Simulation summary

diffusion of P through the fcc Ir lattice by DFT (r2SCAN) (remark: this method missed its lab check) => Em of the substitutional P–Ir vacancy pair 1.55 eV